DFT results

Task: estimate the HSE06 ΔSCF on r²SCAN+rVV10 geometries result for a C atom (in C5H14OSbSiTe; bonded to 3 H and C) of the adsorbed product of the step O-Sb(OEt)2* + Te(SiMe3)2 → O-Sb(OEt)(Te(SiMe3))* + SiMe3(OEt) (earlier: Sb(OEt)3 binds at O-H and loses OEt as EtOH) on OH-terminated α-cristobalite SiO₂(101) bearing 4.9 single Si–OH groups per square nanometer (coverage 0.61 per nm²) (remark: its lab check passed, but had no case like this; the product may have lower forms; less sure, as electrons probably drifted into a level that the hole pulls down).
Answer: core-level C 1s binding energy (from the vacuum level of the adsorbate-free surface, calibrated to one measured line) 290.27 eV

Task: estimate the r²SCAN ΔSCF on r²SCAN+rVV10 geometries result for a C atom (bonded to 3 H and Hf, and to Hf of the surface) of intact adsorbed HfCp2Me2 on hydroxylated monoclinic HfO2(-111), with 2.3 terminal OH and 2.3 bridging OH per nm² (coverage 0.76 per nm²) (remark: its lab check passed, but had no case like this).
Answer: core-level C 1s binding energy (from the vacuum level of the adsorbate-free surface, calibrated to one measured line) 288.59 eV

Q: What does PBEsol ΔSCF on r²SCAN+rVV10 geometries give for a C atom (bonded to 3 H and C; 2.3 Å above the adsorbate-free surface's top heavy atom) of intact adsorbed SiH2(NEt2)2 on pristine (0001) facet of β-phase Si₃N₄ (coverage 0.67 per nm²) (remark: its lab check passed, but had no case like this; the surface is metastable, as it has a lower form; partly dissociated, with a bond stretched by over 18%; at best metastable, as a reacted form is lower)?
A: The core-level C 1s binding energy (from the vacuum level of the adsorbate-free surface, calibrated to one measured line) is 289.94 eV.

Task: estimate the RPBE ΔSCF on r²SCAN+rVV10 geometries result for a C atom (in CH3Zn; bonded to 3 H and Zn) of reacted ZnMe2 (split into CH3Zn (on Co) and CH3 (on Co)) on clean Co(0001) surface (coverage 1.19 per nm²) (remark: its lab check passed, but had no case like this; other products may be lower; the hole is probably overscreened in this small cell; a charge-transfer final state, so the main line may lie higher).
Answer: core-level C 1s binding energy (from the Fermi level, calibrated to one measured line) 283.17 eV

Q: What does HSE06 ΔSCF on r²SCAN+rVV10 geometries give for a C atom (in C2H6Al; bonded to 3 H and Al) of reacted AlMe3 (split into C2H6Al (on Ga and O) and CH3 (on Ga)) on pristine (010) facet of β-phase Ga₂O₃ (coverage 0.73 per nm²) (remark: its lab check passed, but had no case like this; the surface is metastable, as it has a lower form; other products may be lower)?
A: The core-level C 1s binding energy (from the vacuum level of the adsorbate-free surface, calibrated to one measured line) is 289.51 eV.

Q: What does HSE06 ΔSCF on r²SCAN+rVV10 geometries give for a C atom (bonded to H and 2 C) of intact adsorbed acetylacetone (enol) on bare In₀.₅Ga₀.₅As (110) substrate (coverage 0.69 per nm²) (remark: its lab check passed, but had no case like this; the alloy is an ordered stand-in; less sure, as electrons probably drifted into a level that the hole pulls down)?
A: The core-level C 1s binding energy (from the vacuum level of the adsorbate-free surface, calibrated to one measured line) is 290.02 eV.

Q: What does HSE06 ΔSCF on r²SCAN+rVV10 geometries give for a C atom (bonded to 3 H and Pt; C-Pt 2.04 Å; one of 2 alike) of intact adsorbed Pt(MeCp)Me3 on bare GaN(10-10) (coverage 1.01 per nm²) (remark: its lab check passed, but had no case like this; partly dissociated, with a bond stretched by over 18%; at best metastable, as a reacted form is lower)?
A: The core-level C 1s binding energy (from the vacuum level of the adsorbate-free surface, calibrated to one measured line) is 288.96 eV.

Q: What does r²SCAN ΔSCF on r²SCAN+rVV10 geometries give for a C atom (bonded to 3 H and Al; C-Al 1.99 Å) of intact adsorbed AlMe2(OiPr) on hydroxylated monoclinic ZrO₂(1̄11) surface (4.5 bridging OH/nm²) (coverage 0.75 per nm²) (remark: its lab check passed, but had no case like this; a bond of the surface opens)?
A: The core-level C 1s binding energy (from the vacuum level of the adsorbate-free surface, calibrated to one measured line) is 288.06 eV.

Q: What does RPBE ΔSCF on r²SCAN+rVV10 geometries give for a C atom (in C5H4; bonded to H and 2 C, and to 2 W of the surface; one of 2 alike) of the adsorbed product of the step C5H5* → C5H4* + H* (earlier: Cp is adsorbed alone) on clean W(110) surface (coverage 0.88 per nm²) (remark: its lab check passed, but had no case like this; the product may have lower forms)?
A: The core-level C 1s binding energy (from the Fermi level, calibrated to one measured line) is 284.82 eV.

Task: estimate the r²SCAN ΔSCF on r²SCAN+rVV10 geometries result for a C atom (in C2H5; bonded to 2 H and C, and to Al of the surface) of reacted GaEt3 (split into C4H10Ga (on Al) and C2H5 (on Al)) on clean Al(111) surface (coverage 0.91 per nm²) (remark: its lab check passed, but had no case like this; other products may be lower).
Answer: core-level C 1s binding energy (from the Fermi level, calibrated to one measured line) 283.15 eV

Q: What does PBEsol ΔSCF on r²SCAN+rVV10 geometries give for a C atom (in C4H12N2Sn; bonded to 3 H and N; one of 4 alike) of the adsorbed product of the step O-H* + O-Sn(NMe2)3* → (O)2Sn(NMe2)2* + HNMe2 (earlier: Sn(NMe2)4 binds at O-H and loses NMe2 as HNMe2) on hydroxylated rutile SnO₂(110) with 4.7 terminal and 4.7 bridging OH per nm² (coverage 0.78 per nm²) (remark: its lab check passed, but had no case like this; the product may have lower forms)?
A: The core-level C 1s binding energy (from the vacuum level of the adsorbate-free surface, calibrated to one measured line) is 291.13 eV.

Q: What does r²SCAN ΔSCF on r²SCAN+rVV10 geometries give for a C atom (bonded to 3 H and C; one of 4 alike) of intact adsorbed Zr(NEtMe)4 on bare cubic TaN(100), distorted (coverage 0.65 per nm²) (remark: its lab check passed, but had no case like this; the thin slab distorts; the surface is metastable, as it has a lower form; the slab is probably too thin, so it may be 0.4 eV off; the hole is probably overscreened in this small cell; a charge-transfer final state, so the main line may lie higher)?
A: The core-level C 1s binding energy (from the Fermi level, calibrated to one measured line) is 286.49 eV.

Q: What does r²SCAN ΔSCF on r²SCAN+rVV10 geometries give for a C atom (bonded to 2 H and 2 C) of intact adsorbed EtCOOH on clean (101) face of TiO₂ in the anatase structure (coverage 0.86 per nm²)?
A: The core-level C 1s binding energy (from the vacuum level of the adsorbate-free surface, calibrated to one measured line) is 291.12 eV.

Q: What does r²SCAN ΔSCF on r²SCAN+rVV10 geometries give for a C atom (bonded to H, C and Co, and to Ir of the surface) of intact adsorbed dicobalt hexacarbonyl tert-butylacetylene on clean Ir(111) surface (coverage 0.63 per nm²) (remark: its lab check passed, but had no case like this; partly dissociated, with a bond stretched by over 18%; at best metastable, as a reacted form is lower)?
A: The core-level C 1s binding energy (from the Fermi level, calibrated to one measured line) is 283.41 eV.

Task: estimate the PBEsol ΔSCF on r²SCAN+rVV10 geometries result for a C atom (bonded to 3 H and Si) of intact adsorbed SiMe(OMe)3 on clean Cu(111) surface (coverage 1.14 per nm²) (remark: its lab check passed, but had no case like this; the hole is probably overscreened in this small cell).
Answer: core-level C 1s binding energy (from the Fermi level, calibrated to one measured line) 285.14 eV

Q: What does r²SCAN ΔSCF on r²SCAN+rVV10 geometries give for a C atom (in C8H24HfN4; bonded to 3 H and N; C-N 1.44 Å; one of 6 alike) of reacted Hf(NMe2)4 (turned into C8H24ClHfN4 (with Cl from the slab, on Si)) on Cl:Si₀.₅Ge₀.₅(100)-(2×1) with both atoms of every dimer singly Cl-terminated (coverage 0.82 per nm²) (remark: its lab check passed, but had no case like this; one random arrangement of the alloy; other products may be lower)?
A: The core-level C 1s binding energy (from the vacuum level of the adsorbate-free surface, calibrated to one measured line) is 290.71 eV.

Q: What does r²SCAN ΔSCF on r²SCAN+rVV10 geometries give for a C atom (in C5H7CuO2; bonded to 3 H and C; one of 2 alike) of the adsorbed product of the step Si-H* + Cu(acac)2 → Si-Cu(acac)* + Hacac on Si(100)-(2×1):H with H–Si–Si–H dimers (coverage 0.85 per nm²) (remark: its lab check passed, but had no case like this; the product may have lower forms)?
A: The core-level C 1s binding energy (from the vacuum level of the adsorbate-free surface, calibrated to one measured line) is 289.66 eV.

Q: What does PBEsol ΔSCF on r²SCAN+rVV10 geometries give for a C atom (bonded to N and 3 C; one of 2 alike) of intact adsorbed SiH2(NHtBu)2 on Ru(0001) with 1 ML of H in fcc sites (coverage 0.63 per nm²) (remark: its lab check passed, but had no case like this; at best metastable, as a reacted form is lower; a charge-transfer final state, so the main line may lie higher)?
A: The core-level C 1s binding energy (from the Fermi level, calibrated to one measured line) is 286.08 eV.

Task: estimate the PBEsol ΔSCF on r²SCAN+rVV10 geometries result for a surface C atom (bonded to 3 Si, and to C of the adsorbate; level with the adsorbate-free surface's top heavy atom) beside intact adsorbed pyridine on bare 4H-SiC(11-20) (coverage 0.93 per nm²).
Answer: core-level C 1s binding energy (from the vacuum level of the adsorbate-free surface, calibrated to one measured line) 288.68 eV and core-level C 1s binding-energy shift (relative to the substrate's own line) 0.58 eV

Q: What does r²SCAN ΔSCF on r²SCAN+rVV10 geometries give for a C atom (bonded to 2 C and N) of intact adsorbed aniline on clean α-Al₂O₃(11̄02) slab (coverage 0.82 per nm²)?
A: The core-level C 1s binding energy (from the vacuum level of the adsorbate-free surface, calibrated to one measured line) is 291.54 eV.

Task: estimate the r²SCAN ΔSCF on HSE06 geometries result for an added C atom (bonded to 1 H at 1.14 Å and 3 Si at 1.93 to 1.95 Å; 2.7 Å into the Si0.75Ge0.25 from the Si0.75Ge0.25/SiO2 interface at the channel's upper face) at C on Si's site with added H (charge -1; 3.0 Å into the Si0.75Ge0.25 from the Si0.75Ge0.25/SiO2 interface at the channel's upper face) in a stack of HfO₂/SiO₂/strained-Si₀.₇₅Ge₀.₂₅(001) stack (Si in-plane lattice parameter) (remark: atoms' shifts narrowly missed their lab check; one small model of the interface; the alloy is an ordered stand-in).
Answer: core-level C 1s binding energy (from the valence band maximum of Si0.75Ge0.25, calibrated to one measured line) 283.03 eV

Task: estimate the r²SCAN ΔSCF on r²SCAN+rVV10 geometries result for a C atom (in C5H5Mg; bonded to H, 2 C and Mg; one of 5 alike) of the adsorbed product of the step Ge-H* + MgCp2 → Ge-Mg(C5H5)* + CpH on Ge(100)-(2×1), with one H on each dimer atom (coverage 0.78 per nm²) (remark: its lab check passed, but had no case like this; the product may have lower forms).
Answer: core-level C 1s binding energy (from the vacuum level of the adsorbate-free surface, calibrated to one measured line) 289.51 eV

Q: What does r²SCAN ΔSCF on r²SCAN+rVV10 geometries give for a C atom (in C6H17HfN2O; bonded to 3 H and N; one of 2 alike) of the adsorbed product of the step O-Hf(NEtMe)3* + H2O → O-Hf(NEtMe)2(OH)* + HNEtMe (earlier: Hf(NEtMe)4 binds at O-H and loses NEtMe as HNEtMe) on hydroxylated hexagonal La2O3(0001), with 10.0 OH per nm² (coverage 0.83 per nm²) (remark: its lab check passed, but had no case like this; one of several forms of this termination; the surface is metastable, as it has a lower form; the product may have lower forms; a little less sure, as it converged slowly)?
A: The core-level C 1s binding energy (from the vacuum level of the adsorbate-free surface, calibrated to one measured line) is 289.29 eV.

Task: estimate the HSE06 ΔSCF on r²SCAN+rVV10 geometries result for a C atom (bonded to H and 2 C, and to Zn of the surface; one of 2 alike) of adsorbed InCp (with a ligand detached from its metal) on pristine am-InGaZnO₄ surface (coverage 0.86 per nm²) (remark: its lab check passed, but had no case like this; one small patch, and a learned potential made the glass; partly dissociated, with a bond stretched by over 18%).
Answer: core-level C 1s binding energy (from the vacuum level of the adsorbate-free surface, calibrated to one measured line) 290.00 eV

Q: What does RPBE ΔSCF on r²SCAN+rVV10 geometries give for a C atom (bonded to O, and to N of the surface) of intact adsorbed CO on TiN(111), with a full layer of NH in the places of the next N (coverage 1.08 per nm²) (remark: its lab check passed, but had no case like this; an idealized termination; a bond of the surface opens)?
A: The core-level C 1s binding energy (from the Fermi level, calibrated to one measured line) is 287.62 eV.

Task: estimate the r²SCAN ΔSCF on r²SCAN+rVV10 geometries result for a C atom (in C12H10Co2O6; bonded to 3 C and Co) of reacted dicobalt hexacarbonyl tert-butylacetylene (rearranged) on Mo(110), with half a layer of O in threefold hollows (2×1) (coverage 0.55 per nm²) (remark: its lab check passed, but had no case like this; other products may be lower).
Answer: core-level C 1s binding energy (from the Fermi level, calibrated to one measured line) 284.46 eV

Task: estimate the RPBE ΔSCF on r²SCAN+rVV10 geometries result for a C atom (in C5O5W; bonded to O and W; one of 2 alike) of reacted W(CO)6 (split into C5O5W (on Pd) and CO (on Pd)) on clean Pd(111) surface (coverage 0.95 per nm²) (remark: its lab check passed, but had no case like this; other products may be lower).
Answer: core-level C 1s binding energy (from the Fermi level, calibrated to one measured line) 285.47 eV

Q: What does r²SCAN ΔSCF on r²SCAN+rVV10 geometries give for a C atom (in C5HF6O2; bonded to O and 2 C; one of 2 alike) of reacted hexafluoroacetylacetone (enol) (split into C5HF6O2 (on Cu) and H (on O)) on bare Cu2O(111) (coverage 0.81 per nm²) (remark: its lab check passed, but had no case like this; another termination may be more stable; the surface is metastable, as it has a lower form; includes a rearrangement of the slab; other products may be lower; less sure, as electrons probably drifted into a level that the hole pulls down)?
A: The core-level C 1s binding energy (from the vacuum level of the adsorbate-free surface, calibrated to one measured line) is 291.37 eV.

Q: What does HSE06 ΔSCF on r²SCAN+rVV10 geometries give for a C atom (in C5H13InNO; bonded to 2 H, N and C) of the adsorbed product of the step O-InMe(dmp)* + H2O → O-In(OH)(dmp)* + CH4 (earlier: InMe2(dmp) binds at O-H and loses Me as CH4; dmp = 3-dimethylaminopropyl) on hydroxylated (0001) slab of wurtzite ZnO (bridging OH: 5.6 nm⁻²) (coverage 0.92 per nm²) (remark: its lab check passed, but had no case like this; the slab has an unscreened polarization field; the slab's own field lowers the top's lines by roughly 0.2 eV against the substrate's; the product may have lower forms)?
A: The core-level C 1s binding energy (from the vacuum level of the adsorbate-free surface, calibrated to one measured line) is 289.55 eV.